DFT results

With DFT (r2SCAN), we obtain for Ti2VIr2CoAl2 (I-4) an average DOS within approximately ±0.4 eV of the Fermi level of 0.325 states/eV per atom, a spin polarisation in the vicinity of the Fermi level of 5.20 %, a largest on-site spin moment of 2.135 Bohr magnetons and an energy measured from that of the P-4m2 ordering with an unlike-pair fraction of 100% of 104.8 meV atom⁻¹.